At the DFT (PBEsol) level, the Ba-Mg-In compound Ba2MgIn3 (Cm) (at 2 GPa) shows a lowest optical phonon frequency at Γ (imaginary shown as negative) of 61.96 cm-1.
At the HSE06 hybrid DFT level, chalcopyrite AlAgSe2 (I-42d) (+2% uniaxial strain along [001]) shows a lowest optical phonon frequency at Γ (imaginary shown as negative) of 34.66 cm-1.